| formula | space group | system | theory | result |
|---|---|---|---|---|
| cubic BaZrO3 | - | (110)-oriented surface | r2SCAN+rVV10 | surface energy 1.61 J m⁻² |
| GaP on Si7Ge at +2.2% strain, cation first, with Al–Si pairs | - | - | PBEsol | absolute value of the barrier strain 2.69 % |
| 10^19 cm⁻³ Ga-doped 4H-SiC from growth at 1525 °C and anion share 0.8 | - | - | VASP (PBEsol with hybrid band edges) | log₁₀ of the free-hole density nh in cm⁻³ 15.19; acceptor level measured from the valence-band edge 0.454 eV; log₁₀ of the concentration of compensating charges in cm⁻³ 16.41; chemical-potential supersaturation 0.644 eV |
| LaIr2Al2 | P4/nmm | - | r2SCAN | net magnetization 0.00 μB/atom |